First-principles data

formula & space group & system & functional & remark & result & experiment \\
\hline
NbZrO4 & P-4m2 & +2.4% biaxial strain in the (001) plane & DFT-PBEsol & - & strain energy Es 21.55 meV per atom; mean in-plane stress σ∥ (positive = tensile) 13.35 GPa & - \\
WMoO6 & Cmm2 & - & SevenNet-l3i5 (machine-learned potential) & - & mean atomic volume 14.6 Å³ per atom & - \\
GaBP2 & P3m1 & -1% biaxial strain in the (0001) plane & SevenNet-0 (machine-learned potential) & without LO-TO splitting & top zone-centre optical mode 604 cm⁻¹ & - \\
CaSnPbCl6 & P312 & -1.2% biaxial strain in the (0001) plane & DFT-PBEsol & - & directionally averaged hole effective mass (harmonic mean) 0.865 m₀; strain energy Es 0.889 meV per atom; mean in-plane stress σ∥ (positive = tensile) -0.348 GPa & - \\
CuScF4 & R-3m & - & DFT-PBEsol & - & ΔHf -2.77 eV atom⁻¹ & - \\
In3ScN4 & P3m1 & - & MACE-MPA-0 (machine-learned potential) & - & mean atomic volume 15.7 Å³ per atom & - \\
Li3SbO4 & Pmn2_1 & - & PET-OMAD-S (machine-learned potential) & without LO-TO splitting & top zone-centre optical mode 722 cm⁻¹ & - \\
ZnGeN2 & P-6m2 & - & DFT (LDA) & doubtful: it includes the strain energy of another functional's geometry & ΔHf 0.51 eV atom⁻¹ & - \\
HfGeO4 & Cmmm & - & DFT-PBEsol & - & computed lowest direct bandgap 1.627 eV & - \\
CoCuGeSi & Pm & -1.6% uniaxial strain along [010] & DFT-PBEsol & - & D(E) averaged from about 0.2 eV below to about 0.2 eV above EF 0.356 states/eV per atom; strain energy Es 1.157 meV per atom; uniaxial normal stress (compression negative) -1.638 GPa & - \\
NbTaCSi & R3m & - & MACE-MPA-0 (machine-learned potential) & - & K0 176 GPa & - \\
CeYCo4Si4 & C2/m & +2% biaxial strain in the (001) plane & DFT (LDA) & - & distance from silicon to the furthest atom in its first coordination sphere 2.556 Å; ε⊥ (normal to the (001) plane) -1.473 % & - \\
8H-SiC & - & -0.8% uniaxial strain along [1-100] & GFN1-xTB (tight binding) & doubtful & electron band mass 0.53 m₀ & unstrained SiC (6H, P63mc): electron mass 0.69 m_e \\
SrV2As2 & P-3m1 & - & MACE-MPA-0 (machine-learned potential) & - & mean atomic volume 21.6 Å³ per atom & - \\
HgZnSTe & R3m & at 2 GPa & Stillinger-Weber (force field) & - & mean atomic volume 25.9 Å³ per atom & - \\
HfZr3N4 & P-6m2 & -0.75% biaxial strain in the (0001) plane & DFT-PBEsol & - & ε⊥ (normal to the (0001) plane) 0.377 % & - \\
In2GaAs3 & Imm2 & - & DFT (LDA) & - & mean atomic volume 25.6 Å³ per atom & - \\
TiMo2CrB4 & Amm2 & +2% biaxial strain in the (100) plane, other dimensions held & DFT-PBEsol & - & D(E) averaged from about 0.2 eV below to about 0.2 eV above EF 0.547 states/eV per atom; spin polarization P close to the Fermi level 18.12 %; maximum spin magnetic moment on a single atom 0.807 μ_B & - \\
Cr3AlN & Pm-3m & - & DFT (LDA) & - & D(E) averaged from about 0.2 eV below to about 0.2 eV above EF 1.031 states/eV per atom; arithmetic mean of the Voigt and Reuss shear moduli 125.8 GPa; VRH-averaged elastic modulus E 328.1 GPa; single-crystal elastic constant C11 544.6 GPa; single-crystal elastic constant C12 146.7 GPa; single-crystal elastic constant C44 91.75 GPa & - \\
BaFe2P2 & I4/mmm & -1% biaxial strain in the (100) plane & DFT-PBEsol & - & D(E) averaged from about 0.2 eV below to about 0.2 eV above EF 0.503 states/eV per atom; strain energy Es 2.087 meV per atom; mean in-plane stress σ∥ (positive = tensile) -1.874 GPa & - \\
Cd2HgZnS4 & P3m1 & +0.8% biaxial strain in the (0001) plane & PBE+D3(BJ) & - & directionally averaged hole effective mass (harmonic mean) 0.261 m₀; strain energy Es 0.812 meV per atom; mean in-plane stress σ∥ (positive = tensile) 0.695 GPa & - \\
cristobalite-type BAsO4 & I-4 & +1% uniaxial strain along [110] & PW91 & - & computed lowest direct bandgap 4.778 eV & - \\
TaRuZn2 & Fm-3m & - & MACE-MPA-0 (machine-learned potential) & doubtful: the cell is unstable against strain in DFT & single-crystal elastic constant C11 88.95 GPa; single-crystal elastic constant C12 198.9 GPa; single-crystal elastic constant C44 118.0 GPa & - \\
PtRu2Ni & P-6m2 & - & DFT-PBEsol & - & mean atomic volume 13.1 Å³ per atom & - \\